Sr16LuRh7Ta8O48 (I4/m) / r²SCANh / net spin moment: 0.00 μB/atom
Zn8Ta7NbO28 (Cm) / r²SCANh / net spin moment: 0.00 μB/atom
Cr4Ta11 (P4_2/mnm) / DFT (r2SCAN) / net spin moment: 0.00 μB/atom
Ru6WSc5 (Cmmm) / DFT (r2SCAN) / net spin moment: 0.00 μB/atom
InAsTe3 (P2_1/m) / vdW-DF-cx / net spin moment: 0.00 μB/atom
Ni5Mg4Sb4 (R3m) / r²SCAN+rVV10 / net spin moment: 0.00 μB/atom
Nb3P (P4_2/n) / DFT (r2SCAN) / net spin moment: 0.00 μB/atom
ZnMg5O6 (C2/m) / DFT (r2SCAN) / net spin moment: 0.00 μB/atom
BaV3O8 (P21/m) / DFT (r2SCAN) / net spin moment: 0.00 μB/atom
Au2LaSi2 (I4/mmm) / DFT (r2SCAN) / net spin moment: 0.00 μB/atom
AuFe8Se15 (P1) / DFT (r2SCAN) / net spin moment: 0.03 μB/atom
Fe4YGe2 (Pnnm) / DFT (r2SCAN) / net spin moment: 1.40 μB/atom